Simulation summary

With GGA-PBEsol, we obtain for the band of the symmetric C-H stretch of CH3 bonded to O (3 modes per cell) at the reacting site before the step O-H* + O-Hf(OMe)3* → (O)2Hf(OMe)2* + MeOH (earlier: Hf(OMe)4 monomer binds at O-H and loses OMe as MeOH) on a-SiO2 terminated by OH at an areal density of 4.1 nm⁻² (lateral cell size 1.5 nm²) (remark: such values missed their lab check in r2SCAN+rVV10; one small patch, and a learned potential made the glass) a harmonic wavenumber (intensity-weighted mean) of 2907 cm-1.
With r²SCAN, we obtain for a complex of substitutional magnesium on the zinc site and a lithium interstitial defect in ZnO (charge +1, Cs symmetry, local vibrational mode: the 4th highest of 5, in a phonon gap) (remark: its lab check passed, but had no case like this) a harmonic wavenumber of 309 cm-1 and a harmonic wavenumber (²⁶Mg in place of ²⁴Mg at the defect's Mg) of 304 cm-1.
With r2SCAN+rVV10, we obtain for the band of the bend of NH bonded to two Si (one mode per cell) at the reacting site before the step N-H* + SiMe3(NMe2) → N-SiMe3* + HNMe2 on a-Si3N4 with 4.3 NH2 sites/nm² and 4.3 NH sites/nm² (lateral cell size 1.2 nm²) (remark: such values missed their lab check in r2SCAN+rVV10; one small patch, and a learned potential made the glass) a harmonic wavenumber of 989 cm-1 and a harmonic wavenumber with D in place of H of 787 cm-1.
With rev-vdW-DF2, we obtain for the band of the bend of SiH bonded to three Si (4 modes per cell) beside the reacting site before the step AsH3(g) → AsH2* + H* (at two bonded surface atoms (bare Si and bare Si)) on Si(110) slab with H atoms on the remaining surface sites (lateral cell size 1.3 nm²) a harmonic wavenumber (intensity-weighted mean) of 603 cm-1.
With rev-vdW-DF2, we obtain for the band of the symmetric C-H stretch of CH3 bonded to N (2 modes per cell) at the reacting site after the step SiMe3* → SiMe2* + Me* (earlier: SiMe3(NMe2) dissociates at its bond to NMe2) on clean Al(111) (lateral cell size 1.1 nm²) (remark: such values missed their lab check in r2SCAN+rVV10; the product may have lower forms) a harmonic wavenumber (intensity-weighted mean) of 2888 cm-1.
Calculations on a complex of substitutional nitrogen on the oxygen site and substitutional phosphorus on the germanium site in hexagonal GeO2 (charge 0, C1 symmetry, local vibrational mode: the 2nd highest of 7) with PBEsol at r2SCAN's lattice (remark: its lab check passed, but had no case like this; may lie within the host's longitudinal optical band) yield a harmonic wavenumber of 978 cm-1.
With HSE06 at r2SCAN's lattice, we obtain for a complex of an oxygen-site vacancy and a hydrogen interstitial defect in wurtzite BeO (charge -1, Cs symmetry, local vibrational mode: the 2nd highest of 3) a harmonic wavenumber of 1695 cm-1.
With rev-vdW-DF2, we obtain for the band of the bend of OH bonded to Si (mixed with the Si-O stretch of OH bonded to Si; motion of the slab's own bonds; 2 modes per cell) at the reacting site after the step O-H* + MoO2Cl2 → O-MoO2Cl* + HCl on Si0.5Ge0.5(100), with OH on each dimer's Si and H on its Ge, on alternate sides of the row (1.2 nm² cell) (remark: one random arrangement of the alloy; the product may have lower forms) a harmonic wavenumber (intensity-weighted mean) of 915 cm-1.
Calculations on the band of the scissor of NH2 bonded to two Ru (2 modes per cell) at the reacting site after the step N2H4 → NH2* + NH2* (N2H4 dissociates at its N-N bond) on clean Ru(0001) (lateral cell size 1.0 nm²) with rev-vdW-DF2 (remark: such values missed their lab check in r2SCAN+rVV10; the product may have lower forms) yield a harmonic wavenumber (intensity-weighted mean) of 1496 cm-1.
Calculations on the band of the bend of NH bonded to three Al (mixed with the Mo-O stretch of O bonded to Mo; the lower in wavenumber of 2 such; one mode per cell) at the reacting site after the step N-H* + MoO2Cl2 → N-MoO2Cl* + HCl on AlN(10-10) surface with each top-layer Al capped by one NH2 and each top-layer N by one H (lateral cell size 0.9 nm²) with r2SCAN+rVV10 (remark: the product may have lower forms) yield a harmonic wavenumber of 975 cm-1.
Calculations on the band of the Ir-F stretch of F bonded to Ir and Mo (2 modes per cell) at the reacting site after the step MoF6 → MoF5* + F* on clean Ir(111) (lateral cell size 1.0 nm²) with GGA-PBEsol (remark: such values missed their lab check in r2SCAN+rVV10; the product may have lower forms) yield a harmonic wavenumber (intensity-weighted mean) of 408 cm-1.
With r²SCAN, we obtain for a complex of an arsenic-site vacancy and a hydrogen interstitial defect in AlAs (charge +2, C3v symmetry, local vibrational mode: the highest of 3, mainly a stretch of Al-H) a harmonic wavenumber of 1535 cm-1, a harmonic wavenumber (64-site cell, one k-point) of 1531 cm-1 and a harmonic wavenumber (D in place of the defect's H) of 1104 cm-1.
With r2SCAN+rVV10, we obtain for the band of the antisymmetric Zn-O stretch of O bonded to Al and two Zn (one mode per cell) at the reacting site after the step O-AlCl2* + H2O → O-AlCl(OH)* + HCl (earlier: AlCl3 monomer binds at O-H and loses Cl as HCl) on a-InGaZnO4 terminated by OH at an areal density of 6.9 nm⁻² (lateral cell size 1.2 nm²) (remark: such values missed their lab check in r2SCAN+rVV10; one small patch, and a learned potential made the glass; noisy force constants; the product may have lower forms) a harmonic wavenumber of 473 cm-1 and a harmonic wavenumber with D in place of H of 472 cm-1.
Calculations on the band of the Mo-S stretch of S bonded to Ge and Mo (one mode per cell) at the reacting site after the step S-H* + MoO2Cl2 → S-MoO2Cl* + HCl on SH/H-terminated Ge(100)-(2×1) (one of each per dimer, all SH on the same side of the dimer row) (lateral cell size 1.3 nm²) with r2SCAN+rVV10 (remark: the product may have lower forms) yield a harmonic wavenumber of 450 cm-1 and a harmonic wavenumber with D in place of H of 450 cm-1.
With GGA-PBEsol, we obtain for the band of the bend of OH bonded to two Al (the highest in wavenumber of 3 such; one mode per cell) at the reacting site after the step O-H* + O-MoF5* → (O)2MoF4* + HF (earlier: MoF6 binds at O-H and loses F as HF) on hydroxylated α-Al2O3(0001), with 15.3 bridging OH per nm² (1.4 nm² cell) (remark: such values missed their lab check in r2SCAN+rVV10; the product may have lower forms) a harmonic wavenumber of 1063 cm-1.
With r2SCAN+rVV10, we obtain for the band of the antisymmetric Si-C stretch of CH3 bonded to Si (mixed with the rock of CH3 bonded to Si; the lower in wavenumber of 2 such; one mode per cell) at the reacting site after the step SiMe3(NMe2) → SiMe3* + NMe2* on clean GaN(10-10) slab (lateral cell size 1.0 nm²) (remark: the product may have lower forms) a harmonic wavenumber of 638 cm-1.
Calculations on a silicon interstitial in 3C-SiC (3C polytype, charge 0, C2v symmetry, local vibrational mode: the highest of 4, mainly a stretch of C-Si) with HSE06 at r2SCAN's lattice (remark: may lie within the host's longitudinal optical band) yield a harmonic wavenumber of 1029 cm-1.
Calculations on a complex of substitutional strontium on the lanthanum site and a hydrogen interstitial defect in rhombohedral perovskite AlLaO3 (charge 0, C1 symmetry, local vibrational mode: the 3rd highest of 3, a bend or wag of H across its bond to O) with HSE06 at r2SCAN's lattice yield a harmonic wavenumber of 1022 cm-1.
Calculations on B on Ga's site next to Cu on Ga's site in zinc-blende GaAs (F-43m) (charge -1, Cs symmetry, local vibrational mode: the 2nd highest of 3) with r²SCAN (remark: a nearby empty level may soften the modes too much) yield a harmonic wavenumber of 480 cm-1, a harmonic wavenumber (64-site cell, one k-point) of 488 cm-1 and a harmonic wavenumber (¹⁰B in place of ¹¹B at the defect's B) of 501 cm-1.
With GGA-PBEsol, we obtain for the band of the C-H stretch of CH3 bonded to Mo and Si (the lower in wavenumber of 2 such; 2 modes per cell) at the reacting site after the step SiMe3(NMe2) → SiMe3* + NMe2* on clean Mo(110) (lateral cell size 1.1 nm²) (remark: such values missed their lab check in r2SCAN+rVV10; the product may have lower forms) a harmonic wavenumber (intensity-weighted mean) of 2420 cm-1.
Calculations on the band of the bend of OH bonded to two Hf (mixed with the antisymmetric Hf-O stretch of OH bonded to two Hf; the 3rd highest in wavenumber of 4 such; one mode per cell) at the reacting site after the step O-H* + HfCl4 → O-HfCl3* + HCl on amorphous HfO2 with 6.7 OH per nm² (1.2 nm² cell) with GGA-PBEsol (remark: such values missed their lab check in r2SCAN+rVV10; one small patch, and a learned potential made the glass; the product may have lower forms) yield a harmonic wavenumber of 593 cm-1.
Calculations on a complex of substitutional nitrogen on the oxygen site and substitutional yttrium on the zirconium site in baddeleyite (ZrO2) (charge +4, at a 3-fold site of O, C1 symmetry, local vibrational mode: the highest of 3, mainly a stretch of O-N) with HSE06 at r2SCAN's lattice (remark: its lab check passed, but had no case like this; the structure may be metastable in r2SCAN) yield a harmonic wavenumber of 1464 cm-1.
Calculations on the band of the skeletal bend at N bonded to two Au and two C (mixed with the rock of CH3 bonded to N; the higher in wavenumber of 2 such; one mode per cell) at the reacting site after the step SiMe3(NMe2) → SiMe3* + NMe2* on clean Au(111) (lateral cell size 1.2 nm²) with rev-vdW-DF2 (remark: such values missed their lab check in r2SCAN+rVV10; the real surface's full reconstruction is left out; the product may have lower forms) yield a harmonic wavenumber of 471 cm-1.
Calculations on the band of the antisymmetric deformation of CH3 bonded to C (4 modes per cell) at the reacting site after the step Ru(dmbd)(CO)3 → Ru(dmbd)(CO)2* + CO* (dmbd = 2,3-dimethylbutadiene) on clean W(110) (lateral cell size 1.1 nm²) with GGA-PBEsol (remark: such values missed their lab check in r2SCAN+rVV10; the product may have lower forms) yield a harmonic wavenumber (intensity-weighted mean) of 1419 cm-1.